When WCu5 (Amm2) (-1.5% biaxial strain in the (100) plane) is calculated with r²SCAN, the N(E) within ~0.2 eV of EF is 0.507 states/eV per atom, the energy difference ΔE with respect to the unstrained lattice is 6.974 meV/atom and the average in-plane normal stress (+ tensile, − compressive) is -5.723 GPa. We ran HSE06 on the strontium palladium copper germanide SrPdCuGe2 (I-4m2) and found that its computed bandgap energy is 0.00 eV.